Calculated properties

* orthorhombic Ca2CuSi (Amm2): r2SCAN meta-GGA r2SCAN resistivity of a square wire of width 8 nm at 300 K 35.8 μΩ cm
* tetragonal PdAu (I41/amd): r2SCAN meta-GGA r2SCAN resistivity of a square wire of width 8 nm at 300 K 29.1 μΩ cm
* orthorhombic HfZrC (Imma): r2SCAN meta-GGA r2SCAN resistivity of a square wire of width 8 nm at 300 K 47.2 μΩ cm
* tetragonal CaPr2Si2 (P4/mbm): r2SCAN meta-GGA r2SCAN resistivity of a square wire of width 8 nm at 300 K 85.4 μΩ cm
* tetragonal Y4TaN5 (I4): r2SCAN meta-GGA r2SCAN resistivity of a square wire of width 8 nm at 300 K 39.8 μΩ cm
* monoclinic Ti2V2C3 (C2/c): r2SCAN meta-GGA r2SCAN resistivity of a square wire of width 8 nm at 300 K 52.4 μΩ cm
* tetragonal ScAgAl2 (P4/mmm): r2SCAN meta-GGA r2SCAN resistivity of a square wire of width 8 nm at 300 K 22.4 μΩ cm
* monoclinic PdAu2Pb2 (C2/c): r2SCAN meta-GGA r2SCAN resistivity of a square wire of width 8 nm at 300 K 43.6 μΩ cm